First-principles data

HSE06-D3(BJ)//r2SCAN+rVV10 run on Ge(110), with one H on each top Ge atom, etch step (*Ge)GeF3 + HF(g) + NH3(g) → *GeH + GeF4(g) + NH3(g) (HF breaking the last Ge-Ge back bond, with NH3 as the proton's relay; once the site has reacted with 2 HF), 1.36 nm² cell (remark: not checked against measurements) finished: coadsorption energy of the two molecules before reaction (negative = bound) = -0.99 eV, E_rxn, isolated reactants to isolated products = -0.28 eV, reaction energy from the separated reactants to the adsorbed products, before desorption = -0.74 eV, desorption energy (E_des) of both product molecules = 0.46 eV
r2SCAN ΔSCF on r2SCAN+rVV10 geometries run on hydroxylated monoclinic HfO2(-111), with 2.3 terminal OH and 2.3 bridging OH per nm², surface Hf atom (bonded to 6 O, and to O of the adsorbate; 1.8 Å below the adsorbate-free surface's top heavy atom; one of 2 alike) beside reacted hexafluoroacetylacetone (enol) (split into C5HF6O2 (on Hf) and H (on O)), coverage 0.76 per nm² (remark: its lab check passed, but had no case like this; its calibration, in a metal, may not carry over; other products may be lower; less sure for a transition metal in a compound) finished: hafnium 4f7/2 ionisation energy referred to the adsorbate-free surface's vacuum level after calibration against a single measured line = 21.48 eV
r²SCAN run on amorphous phase of InGaZnO4 (3 K/ps quench), O atom (neighbours Ga at 1.83 Å (which has 4 O), Ga at 1.87 Å (5 O), In at 2.22 Å (5 O); 3.32 Å from the defect) at an O vacancy (charge 0; the missing O was bonded to 2 In and 1 Zn; nearest metals In at 1.8 Å, In at 1.9 Å, Zn at 2.0 Å, Ga at 3.0 Å and Zn at 3.4 Å) (remark: such values missed their lab check; a learned potential made the glass) finished: ¹⁷O QCC (C_Q) = 4.93 MHz, ηQ = 0.76
r2SCAN on HSE06 geometries run on c-Si, Mn interstitial, charge +2, spin 5/2, about Td symmetry, nucleus: Mn with 10 Si at 2.48 to 2.77 Å, part of the defect and with the most spin (remark: transition-metal guests' couplings missed their lab check; the orbital term is left out, and may be large) finished: A_iso(⁵⁵Mn) = -49.8 MHz, ⁵⁵Mn dipolar HFC constant (A∥ − A_iso)/2 = 0.00 MHz
harmonic transition-state theory on rev-vdW-DF2 run on decomposition of surface-bound CHC(C)OH to surface-bound CHC(C)O and hydrogen adatom on Cu(111) (remark: this method missed its lab check on barriers) finished: log10 of the forward rate constant in s⁻¹ at 200 °C = -2.2, log10 of the forward rate constant in s⁻¹ at 300 °C = 0.6, log10 of the forward rate constant in s⁻¹ at 400 °C = 2.5, lg(k_rev/s⁻¹) at 300 °C, site-normalised, unit coverages = 5.5
r2SCAN+rVV10 run on Ca-Si co-doped wurtzite AlN with 8.33% Ca and 8.33% Si on the cation sites, (0001) growth plane, -1% biaxial strain, one quasi-random Al40Ca4Si4N48 simulation cell, free of domain walls (remark: not checked against measurements) finished: stress-form piezoelectric constant (e33) = 1.32 C/m², stress-form piezoelectric constant (e31) = -0.58 C/m², stress-form piezoelectric constant (e15) = -0.45 C/m², effective thin-film piezoelectric coefficient e31,f = -1.00 C/m²
RPBE//r2SCAN+rVV10 run on TiN(111), with a full layer of O in the places of the next N, after adsorbing 12.9 Cl per nm², 0.93 nm² supercell (remark: a rebuilt layer, which a real surface needn't reach) finished: electronic work function = 6.70 eV, modification-induced work function change, ΔΦ = 1.33 eV
r2SCAN+rVV10//rev-vdW-DF2 run on H-elimination step cyclo[CCH2CH2CHCHCH2CH2CH]* → cyclo[CCH2CH2CHCCH2CH2CH]* + H* on an Ir(111) slab (remark: the same calculation in rev-vdW-DF2 missed its lab check) finished: activation energy from the adsorbed reactant = 0.07 eV